Q: What does r2SCAN+rVV10 give for HSnPO<sub>3</sub> [Cc, no. 9]?
A: The enthalpy of formation is -1.7 eV atom⁻¹.

Task: estimate the WC result for the Sb<sub>Ta</sub> defect (site 4 of 4) in Ta<sub>8</sub>N<sub>5</sub> [P4/mmm, no. 123] (12.5% Sb-doped).
Answer: average DOS within approximately ±0.4 eV of the Fermi level 0.471 states/eV per atom

Q: What does PBE+D3(BJ) give for a free-standing 2D crystal of TiPbCl<sub>3</sub>I<sub>3</sub> [P3, no. 143] (number of layers: 1)?
A: The electron affinity is 5.1 eV.

Q: What does RPBE give for hafnium mononitride [I4/mmm, no. 139]?
A: The average DOS within approximately ±0.4 eV of the Fermi level is 0.307 states/eV per atom.

Q: What does PBE give for a (11-20)-oriented RuAg surface [P-6m2, no. 187] (5.4 Å thick film)?
A: The surface formation energy is 1.2 J/m^2.

Task: estimate the PBEsol result for a (100)-oriented PdPtSi surface [I-4m2, no. 119] (8.0 Å thick film) (remark: doubtful).
Answer: average DOS within approximately ±0.2 eV of the Fermi level 0.419 states/eV per atom

Task: estimate the PBEsol result for Ti<sub>2</sub>N<sub>2</sub>O [Cmc2<sub>1</sub>, no. 36].
Answer: calculated energy band gap 2.1 eV

Task: estimate the PET-MAD-S 1.6 (machine-learned potential) result for YSc5N6 [C2/m] (remark: without LO-TO splitting).
Answer: highest-frequency Γ mode without LO–TO splitting 652 cm-1

Q: What does PBE+D3 give for a free-standing 2D crystal of indium(II) telluride [P6<sub>3</sub>/mmc, no. 194] (3-layer slab)?
A: The VBM depth below vacuum is 4.9 eV.

Task: estimate the RPBE result for the (100) surface of In2GaP3 [I-4m2] (8.1 Å film) (remark: doubtful: it includes the strain energy of another functional's geometry).
Answer: surface formation energy 0.5 J/m^2

Task: estimate the PBE result for a free-standing 2D crystal of Nb<sub>2</sub>PdSe<sub>6</sub>.
Answer: mean nearest-neighbor separation 2.548 Å, distance between the outermost atomic planes 3.935 Å, a 3.392 Å, length of lattice vector b 19.02 Å and mean Se–neighbor distance (3 nearest neighbors) 2.612 Å

Q: What does PBE give for a (11-20)-oriented GaIn<sub>2</sub>AsSb<sub>2</sub> surface [P3m1, no. 156] (6.7 Å thick film)?
A: The mean nearest-neighbor separation is 2.672 Å, the extent of the slab's atomic coordinates along the surface normal is 5.301 Å and the smallest interatomic separation is 2.461 Å.

Task: estimate the PBE result for the (100) surface of In3GaTe4 [I-42m] (4.1 Å film).
Answer: electron affinity 4.3 eV

Q: What does PBEsol give for a neutral Bi-on-Te antisite (site 7 of 9) in a sheet of Bi5SbTe9 (30-atom cell) (remark: doubtful)?
A: The vacuum work function is 5.2 eV.

Task: estimate the LDA result for the Sr<sub>Ba</sub> defect in barium dihydride [Fm-3m, no. 225] (1/16 substitution) (remark: doubtful: it includes the strain energy of another functional's geometry).
Answer: substitution energy E<sub>sub</sub> -0.1 eV

Task: estimate the PBE result for the (11-20) surface of Sn2GeSeTe2 [P3m1] (6.5 Å film).
Answer: VBM depth below vacuum 4.7 eV

Task: estimate the PBEsol result for a (010)-oriented Ge<sub>2</sub>N<sub>2</sub>O surface [Cmc2<sub>1</sub>, no. 36] (11.6 Å thick film).
Answer: mean nearest-neighbor separation 1.776 Å, extent of the slab's atomic coordinates along the surface normal 10.22 Å and smallest interatomic separation 1.719 Å

Task: estimate the r2SCAN result for the Ti<sub>Zr</sub> defect (site 1 of 2) in VZr<sub>2</sub>N<sub>3</sub> [P-3m1, no. 164] (25% Ti-doped).
Answer: average DOS within approximately ±0.4 eV of the Fermi level 0.523 states/eV per atom, near-E<sub>F</sub> spin polarization 37.21 %, total magnetization of the cell 2.848 μB and max. atomic spin moment m<sub>s</sub> 1.493 μB

Q: What does r2SCAN give for the (010) surface of HfTiO4 [P21212] (10.1 Å film) (remark: doubtful: it includes the strain energy of another functional's geometry)?
A: The surface formation energy is 1.4 J/m^2.

Q: What does optB88-vdW give for a free-standing 2D crystal of Zr<sub>3</sub>HfS<sub>8</sub> [P-3m1, no. 164] (number of layers: 1)?
A: The VBM depth below vacuum is 6.4 eV.

Q: What does PBE give for a free-standing 2D crystal of MoW<sub>2</sub>Te<sub>2</sub>SSe<sub>3</sub> (remark: doubtful)?
A: The electron affinity is 3.5 eV.

Q: What does LDA give for a neutral Ni vacancy in Zr2Ni [I4/mcm] (24-atom cell, Ni-rich)?
A: The defect formation enthalpy ΔH<sub>f</sub> is 2.0 eV.

Task: estimate the PBE+D3(BJ) result for GaInSSe [R3m, no. 160].
Answer: a 3.819 Å, lattice parameter c 23.97 Å, theoretical density 4.861 g cm⁻³, mean nearest-neighbor separation 2.506 Å and mean interlayer distance 7.991 Å

Q: What does HSE06@PBE give for a sheet of SnGeBi4Te8 [C2/m] (1 layer)?
A: The VBM depth below vacuum is 5.1 eV.

Q: What does HSE06 give for a sheet of MoSSe [P3m1] (2 layers)?
A: The VBM depth below vacuum is 6.2 eV.

Task: estimate the PBE result for Ca<sub>4</sub>Cd<sub>4</sub>As<sub>3</sub>PCl<sub>4</sub> [P-6m2, no. 187].
Answer: theoretical density 3.612 g cm⁻³, mean nearest-neighbor separation 2.694 Å, a 9.393 Å, lattice parameter c 6.062 Å, mean As–neighbor distance (5 nearest neighbors) 2.853 Å and mean P–neighbor distance (5 nearest neighbors) 2.798 Å

Task: estimate the PBEsol result for Pb<sub>8</sub>SeS<sub>3</sub>Te<sub>4</sub> [R-3m, no. 166].
Answer: theoretical density 8.196 g cm⁻³, mean nearest-neighbor separation 3.043 Å, a 8.763 Å, lattice parameter c 21.41 Å, mean Se–neighbor distance (6 nearest neighbors) 3.033 Å and mean S–neighbor distance (6 nearest neighbors) 2.989 Å

Task: estimate the PBE result for the Bi<sub>Ge</sub> defect (next to 3 Ge and 1 Si) in SiGe [P2<sub>1</sub>/m, no. 11] (-1.2% biaxial strain in the (001) plane (cubic {110}), 1 in 16 substituted).
Answer: a 5.532 Å, length of lattice vector b 3.925 Å, lattice parameter c 8.116 Å, ⟨d⟩ from the doped site to its 4 NNs 2.698 Å and lattice volume change on a per-atom basis 1.662 %

Q: What does r2SCAN give for the neutral V<sub>Al</sub> defect (next to 6 Al and 4 Pt) in Al<sub>6</sub>CuPt<sub>2</sub> [P-3m1, no. 164] (36 atoms per supercell)?
A: The mean radial shift ⟨Δr⟩ of the defect's first neighbours (negative if inward) is -0.004 Å and the largest displacement magnitude among host-lattice atoms is 0.058 Å.

Task: estimate the PET-OMat-S (machine-learned potential) result for GaSbSTe2 [Imm2].
Answer: enthalpy of formation 0.0 eV atom⁻¹

Task: estimate the LDA result for a (010)-oriented In<sub>4</sub>AuPdSb<sub>4</sub> surface [C222, no. 21] (17.7 Å thick film).
Answer: vacuum work function 4.3 eV

Q: What does PBEsol give for the (010) surface of NbWMo [Fmm2] (4.5 Å film)?
A: The vacuum work function is 4.6 eV.